Computed values

## otherwise hydrogen-covered silicon (001)-(2×1) surface with SB steps in the nonrebonded configuration, reaction Cl* + H* → HCl(g) (recombinative desorption) at two neighbouring atoms of a step's edge (Ge-Cl and Ge-H), 4.73 nm² supercell
r2SCAN+rVV10 results
remark: not checked against measurements; a state with two lone dangling bonds may have a lower, spin-polarized form
reaction energy (to the adsorbed products, before desorption): 2.16 eV

## diamond cubic Si in Fd-3m, interstitial Zr, charge +2, spin 1, about C3v symmetry, nucleus: Si with 4 Si at 2.35 to 2.36 Å, 5.97 Å from the atom with the most spin, mean of 3 alike
DD-PBE0 on HSE06 geometries results
remark: the isotropic part lacks core polarization
isotropic ²⁹Si hyperfine coupling a: -6.18 MHz
axial ²⁹Si hyperfine coupling b (A∥ = a + 2b): -0.32 MHz

## α-cristobalite SiO<sub>2</sub>(101) slab terminated by 4.9 single Si–OH groups per nm² of surface, etch step (*O)2TiF2 + HF(g) + H2O(g) → (*O)TiF3 + *OH + H2O(g) (HF breaking the Ti-O back bond, with H2O as the proton's relay; once the site has reacted with 1 HF; Ti in place of the reacting Si atom; the site also has a dative bond to *OH), cell area 1.63 nm²
transition-state theory on HSE06-D3(BJ)//r2SCAN+rVV10 with a ωB97M-V cluster correction results
remark: r2SCAN+rVV10 missed its lab check on barriers; the products lie above the transition state
log10 of the rate constant of crossing the barrier in s⁻¹ (from the adsorbed state, 25 °C): 2.8
log10 of the rate constant of crossing the barrier in s⁻¹ (from the adsorbed state, 250 °C): 7.6
log10 of the rate constant of crossing the barrier in s⁻¹ (from the adsorbed state, 600 °C): 10.2

## free pair of neutral sulfur and tantalum atoms, lowest electronic state found, unrestricted calculation
scalar-relativistic r2SCAN results
remark: spin-contaminated, so the true ground state's may differ
net number of unpaired spins (1.3 Å apart): 1
net number of unpaired spins (1.4 Å apart): 1
net number of unpaired spins (1.5 Å apart): 1
net number of unpaired spins (1.6 Å apart): 1
net number of unpaired spins (1.8 Å apart): 1
net number of unpaired spins (2 Å apart): 1

## elementary step SiH<sub>3</sub>N(CH<sub>3</sub>)<sub>2</sub>* + * → SiH<sub>2</sub>N(CH<sub>3</sub>)<sub>2</sub>* + H* on tetragonal MoSi<sub>2</sub>(112) with Si termination
rev-vdW-DF2 results
remark: the saddle has no imaginary mode on a rigid slab
Si-H distance in the transition state (breaking bond): 1.68 Å
net Bader charge on the adsorbate in the transition state: -0.49 e
zero-point correction to the forward barrier: -0.08 eV

## O interstitial (O_i) near the interface, o-HfO<sub>2</sub>(100) on a-SiO<sub>2</sub>, 1.3 Å into the amorphous SiO2 from interface 1, bonded to 1 O + 1 Si at charge 0, bonded to 1 Hf + 1 Si at charge -2
HSE06 results
remark: one site in one model
net spin moment (charge state -1): 1 μB
length of the O atom's shortest bond, to Si (charge state -1): 1.776 Å
intrinsic atomic orbital (IAO) charge of the O atom (charge state -1): -0.51 e
largest Hirshfeld spin of one atom, on O (charge state -1): 0.79 μB

## single Pd atom on free-standing 1L 1H-MoS<sub>2</sub> with one S vacancy in the upper face at ε = +4% (biaxial tension), as adsorbed, incident from above, supercell with 80 atoms in the sheet
HSE06+rVV10 on r2SCAN+rVV10 geometries results
highest filled level relative to the vacuum (on the atom's side): -6.06 eV
lowest empty level relative to the vacuum (on the atom's side): -4.85 eV

## H<sub>2</sub>O<sub>2</sub> precursor or reactant on a fluorinated hexagonal wurtzite ZnO(10-10) surface with 11.9 fluorine atoms per nm², associative (non-dissociative) adsorption at 0.75 nm⁻²
r2SCAN+rVV10 results
remark: the surface is metastable, as it has a lower form
deformation energy of the surface: 0.57 eV
deformation energy of the adsorbate: 0.18 eV
interaction energy of the deformed adsorbate and surface: -1.93 eV
nonlocal dispersion term of the adsorption energy: -0.23 eV
zero-point energy change on adsorption: 0.08 eV
highest harmonic wavenumber of the adsorbate: 3499 cm-1